Crystal & Symmetry & Method & Result & measured \\
\hline
BaP$_{3}$ & C2/m & r2SCAN+rVV10 & ρ$_{calc}$ 3.95 g/cm3; E$_{hull}$ (compound itself excluded from the hull) 31 meV per atom; cohesive energy (E$_{coh}$) 4.03 eV per atom & - \\
Ba$_{3}$IrO$_{6}$ & C2/m & DFT-r2SCAN & ρ$_{calc}$ 6.91 g/cm3; E$_{hull}$ (compound itself excluded from the hull) -8 meV per atom; cohesive energy (E$_{coh}$) 5.25 eV per atom & - \\
Fe$_{2}$TaAl & P4/mmm & DFT-r2SCAN & ρ$_{calc}$ 10.07 g/cm3; E$_{hull}$ (compound itself excluded from the hull) 98 meV per atom; cohesive energy (E$_{coh}$) 5.41 eV per atom; density of states at the Fermi level 0.19 per eV per atom & - \\
CsLiY$_{2}$S$_{4}$ & Cmcm & r2SCAN+rVV10 & ρ$_{calc}$ 3.78 g/cm3; cohesive energy (E$_{coh}$) 5.07 eV per atom & - \\
CoNiSi$_{4}$ & R$\bar{3}$m & DFT-r2SCAN & ρ$_{calc}$ 5.03 g/cm3; E$_{hull}$ (compound itself excluded from the hull) -25 meV per atom; cohesive energy (E$_{coh}$) 5.10 eV per atom; density of states at the Fermi level 0.17 per eV per atom & - \\
Ca$_{2}$OsH$_{6}$ & Fm$\bar{3}$m & DFT-r2SCAN & ρ$_{calc}$ 4.89 g/cm3; E$_{hull}$ (compound itself excluded from the hull) -257 meV per atom; cohesive energy (E$_{coh}$) 3.63 eV per atom & - \\
NaP$_{5}$ & Pnma & DFT-r2SCAN & ρ$_{calc}$ 2.33 g/cm3; E$_{hull}$ (compound itself excluded from the hull) 10 meV per atom; cohesive energy (E$_{coh}$) 3.25 eV per atom & - \\
RbCoF$_{3}$ (rubidium cobalt fluoride) & P6$_{3}$/mmc & DFT-r2SCAN & ρ$_{calc}$ 4.61 g/cm3; E$_{hull}$ (compound itself excluded from the hull) 12 meV per atom; cohesive energy (E$_{coh}$) 4.22 eV per atom & RbCoF3 (perovskite (cubic), Pm-3m): density = 4.757 g/cm³ (295 K, X-ray) \\
Ag$_{2}$CdGeTe$_{4}$ & I$\bar{4}$ & r2SCAN+rVV10 & ρ$_{calc}$ 5.97 g/cm3; E$_{hull}$ (compound itself excluded from the hull) 6 meV per atom; cohesive energy (E$_{coh}$) 2.89 eV per atom & - \\
Ag$_{3}$NiF$_{6}$ & P2$_{1}$/c & r2SCAN+U & ρ$_{calc}$ 6.16 g/cm3; E$_{hull}$ (compound itself excluded from the hull) 12 meV per atom & - \\
Rb$_{3}$AuPb$_{4}$ & Pmmn & DFT-r2SCAN & ρ$_{calc}$ 6.41 g/cm3; E$_{hull}$ (compound itself excluded from the hull) -36 meV per atom; cohesive energy (E$_{coh}$) 2.48 eV per atom & - \\
NaAgMnTe$_{2}$ & P3m1 & r2SCAN+rVV10 & ρ$_{calc}$ 5.44 g/cm3; E$_{hull}$ (compound itself excluded from the hull) 6 meV per atom; cohesive energy (E$_{coh}$) 3.15 eV per atom & - \\
CePd2Ge2 & I4/mmm & DFT-r2SCAN & ρ$_{calc}$ 8.69 g/cm3; E$_{hull}$ (compound itself excluded from the hull) -27 meV per atom; cohesive energy (E$_{coh}$) 4.83 eV per atom; density of states at the Fermi level 0.57 per eV per atom & - \\
Fe$_{4}$Ni$_{5}$Zn & Pmmm & DFT-r2SCAN & ρ$_{calc}$ 8.57 g/cm3; E$_{hull}$ (compound itself excluded from the hull) 20 meV per atom; cohesive energy (E$_{coh}$) 4.45 eV per atom; density of states at the Fermi level 0.51 per eV per atom & - \\
2H-silicon carbide & - & r2SCAN+rVV10 & ρ$_{calc}$ 3.23 g/cm3; E$_{hull}$ (compound itself excluded from the hull) -319 meV per atom; cohesive energy (E$_{coh}$) 6.58 eV per atom & density = 3.2 g/cm³ (2H wurtzite, single crystal, X-ray density, X-ray diffraction); SiC (β, F-43m): cohesive energy = 6.359 eV per atom (0 K, from formation enthalpies) \\
HfTa$_{2}$AlC$_{2}$ & P6$_{3}$/mmc & DFT-r2SCAN & ρ$_{calc}$ 11.94 g/cm3; E$_{hull}$ (compound itself excluded from the hull) 2 meV per atom; cohesive energy (E$_{coh}$) 7.62 eV per atom; density of states at the Fermi level 0.25 per eV per atom & - \\